Crystal, Space group, System, Method, Remark, Result
G-La2Si2O7, P21/c, "neutral O vacancy, site 4e at 0.33 0.58 0.57, O-rich", r2SCAN meta-GGA, -, formation energy E_f 5.40 eV
Sr2Cu2ZnO2S2, I4/mmm, "(001) surface, ending in half a plane of S over 2 Cu and, on the other side, ending in half a plane of S over Sr", r2SCAN meta-GGA, -, mean surface excess energy per unit area 0.95 J/m2; E − E_VBM of occupied surface states 0.19 eV; offset of the empty surface band minimum below the bulk CBM 0.33 eV; average isotropic surface stress (positive = tensile) -0.5 N/m
ScCoGa2, Cmcm, "(010) surface, ending in Sc over 2 Ga", r2SCAN meta-GGA, -, work function Φ 3.21 eV
YAsP4, "P21/m, monoclinic", "(100)-oriented surface, terminated by Y over As, from the bulk band edges", r2SCAN meta-GGA, -, conduction band minimum below the vacuum level 4.59 eV
tungsten(VI) oxide, "P-421m, tetragonal", "F incorporated on the O sublattice (FO), crystallographic site 4e, x/a = 0.24, y/b = 0.74, z/c = 0.51", HSE06 hybrid DFT, "further charges may be stable; The perfect crystal gains by a distortion that a defect or a carrier set off in another calculation, so it is probably unstable at 0 K, and these numbers are for the undistorted form", (+/0) donor level above the valence band 2.47 eV; (+/0) donor level below the conduction band 0.01 eV
BaAu2(SO4)4, "C2/m, monoclinic", "(10-1)-oriented surface, terminated by 2 O over 2 O and S2O2, from the bulk band edges", r2SCAN meta-GGA, -, ionization potential 8.30 eV
Tl2Se3, C2/c, "(11-1) surface, ending in Tl over Tl and Se", r2SCAN+rVV10, -, surface energy 0.27 J/m2
4H-silicon carbide, -, P incorporated on the C sublattice (PC), HSE06 hybrid DFT, -, defect magnetic moment μ in the q = +1 state 0 μB
yttrium tantalate, "P21/c, monoclinic", "(11-1)-oriented surface, terminated by O over O and O, from the bulk band edges", HSE06 hybrid DFT, -, ionization potential 7.78 eV
AlV3O9, "C2/c, monoclinic", "vanadium vacancy (Vac_{V}), Wyckoff site 8f, x = 0.12, y = 0.1, z = 0.18", r2SCAN with HSE06 band edges, further charges may be stable, unpaired electron count at charge +1 2; unpaired electron count at charge -1 2; unpaired electron count at charge -2 1; unpaired electron count at charge -3 0.00
3C-gallium phosphide, -, P self-interstitial (P_{i}), HSE06 hybrid DFT, further charges may be stable, "zero-phonon line energy E_ZPL for capture of a hole by the defect with charge -1 1.40 eV; reorganization energy for hole capture by the q = -1 defect 0.28 eV; mean phonon energy of the q → q + 1 hole-capture transition with q = -1 29 meV; lower-bound estimate of the Huang–Rhys parameter S for hole trapping in charge state -1 9.7; classical barrier for nonradiative hole capture in charge state -1 1.11 eV; Eem (radiative h⁺ capture, initial charge -1) 1.12 eV"
wurtzite aluminum nitride, -, pair made of Mg incorporated on the Al sublattice and the Al vacancy (MgAl–VAl), HSE06 hybrid DFT, Mg_Al–v_Al(+2) can rearrange into a lower defect; the host may rearrange around Mg_Al–v_Al(+2); Mg_Al–v_Al can rearrange into a lower defect; shallow levels aren't counted, maximum stable charge 2 e
La2O2(O2), "C2/m, monoclinic", "Cl incorporated on the O sublattice (ClO), lattice site 4i, frac. coords [0.43, 0, 0.57]", r2SCAN with HSE06 band edges, -, unpaired electron count at charge +1 0.00; unpaired electron count at charge 0 1; unpaired electron count at charge -1 0.00
NiAs-type PtBi, P63/mmc, "(10-10) surface, ending in Bi over 2 Pt", r2SCAN meta-GGA, -, Δz of surface Bi (positive away from the slab center) -0.18 Å
LuBi3O6, "R-3, rhombohedral", "F incorporated on the O sublattice (FO), Wyckoff site 18f, x = 0.02, y = 0.17, z = 0.87", r2SCAN with HSE06 band edges, -, unpaired electron count at charge +1 0.00; unpaired electron count at charge 0 1; unpaired electron count at charge -1 0.00
CaIrO3, Cmcm, dilute Co solute, r2SCAN meta-GGA, it replaces Ir, ΔH_soln (at solute saturation) 0.50 eV; volume change -6.0 Å³ per solute atom
D023-ZrGa3, I4/mmm, "(001) surface, ending in Ga over Zr", r2SCAN meta-GGA, -, work function Φ 3.92 eV
La3CuSiSe7, "P63, hexagonal", "La antisite on the Cu site (LaCu), growth conditions giving the lowest defect formation energy", r2SCAN+rVV10 with HSE06 band edges, further charges may be stable, formation energy for EF in the middle of the band gap 2.23 eV
Mn2CrSbO6, P21/c, "(001) surface, ending in 2 O over CrSb, from the bulk band edges", HSE06 hybrid DFT, -, ionization potential 6.37 eV
germanium disulfide, "P42/nmc, tetragonal", "Ge antisite on the S site (GeS), growth conditions giving the lowest defect formation energy", r2SCAN+rVV10 with HSE06 band edges, further charges may be stable, formation energy for EF in the middle of the band gap 0.60 eV
Tm3Ir, Pnma, "(100) surface, ending in 2 Tm over Ir", r2SCAN meta-GGA, -, work function Φ 2.80 eV
BiInSn2Te5, "Cmc21, orthorhombic", -, r2SCAN+rVV10, -, exfoliation energy without layer relaxation 47.3 meV/Å^2; center-to-center distance between adjacent layers in the bulk 9.86 Å; shortest distance between atoms in adjacent layers 3.64 Å
KCu2NbSe4, "Ama2, orthorhombic", "N incorporated on the Se sublattice (NSe), 4b site (0.25, 0.5, 0.5)", HSE06 hybrid DFT, -, (+/0) donor level above the valence band 0.00 eV; (+/0) donor level below the conduction band 2.21 eV; (0/−) acceptor level above the valence band 0.54 eV; (0/−) acceptor level below the conduction band 1.67 eV
La2O2(SO4), C2/c, "F on O's site, site 8f at 0.25 0.49 0.62", r2SCAN with HSE06 band edges, -, "zero-phonon line energy E_ZPL for capture of a hole by the defect with charge 0 5.77 eV; reorganization energy for hole capture by the q = 0 defect 1.07 eV; mean phonon energy of the q → q + 1 hole-capture transition with q = 0 48 meV; lower-bound estimate of the Huang–Rhys parameter S for hole trapping in charge state 0 22.2; classical barrier for nonradiative hole capture in charge state 0 5.17 eV; Eem (radiative h⁺ capture, initial charge 0) 4.70 eV"
ordered Hf0.5Zr0.5O2, "Pc, monoclinic", "La incorporated on the Hf sublattice (LaHf), ordered alloy", HSE06 hybrid DFT, -, (0/−) acceptor level above the valence band 0.73 eV; (0/−) acceptor level below the conduction band 4.85 eV
Ca2Fe2Ge2C, "C2/m, monoclinic", "(100)-oriented surface, terminated by half a layer of Ca over C", r2SCAN meta-GGA, -, work function Φ 2.63 eV
YSbF8, "P21/m, monoclinic", "(101)-oriented surface, terminated by 2 F over 2 F and F, from the bulk band edges", r2SCAN meta-GGA, -, ionization potential 9.98 eV
monoclinic hafnia, -, pair made of In incorporated on the Hf sublattice and Li in an interstitial position (In_{Hf}–Li_{i}), PBE0, -, binding energy for In_{Hf}[0] + Li_{i}[+] ⇌ (In_{Hf}-Li_{i})[+] (energy cost of separating the pair) 0.25 eV; binding energy for In_{Hf}[−] + Li_{i}[+] ⇌ (In_{Hf}-Li_{i})[0] (energy cost of separating the pair) 0.52 eV
MoN2, P-6m2, "(10-10) surface, ending in Mo over 2 N, from the bulk band edges", r2SCAN meta-GGA, -, ionization potential 4.55 eV
Bi1.8Sb0.2Te3, R-3m, random alloy, HSE06 hybrid DFT, -, "Ec(k ≈ (0, 0.07, 1.04)) − E_VBM 1.01 eV; bandgap to the lowest conduction state at the zone-edge wave vector (0.5, 0, 0.5) 1.10 eV; Ec(k ≈ (0.07, 0.07, 0)) − E_VBM 1.13 eV"
NaYRuH6, "F-43m, cubic", "Y antisite on the Na site (YNa), growth conditions giving the lowest defect formation energy", r2SCAN with HSE06 band edges, further charges may be stable, "formation energy (charge +2, Fermi level at VBM) -5.86 eV; formation energy (charge 0, Fermi level at VBM) 1.50 eV"
Sr2InTaO6, "P21/c, monoclinic", "O vacancy (VO), crystallographic site 4e, x/a = 0.33, y/b = 0.23, z/c = 0.04", r2SCAN with HSE06 band edges, further charges may be stable, unpaired electron count at charge +2 0.00; unpaired electron count at charge +1 1; unpaired electron count at charge 0 0.00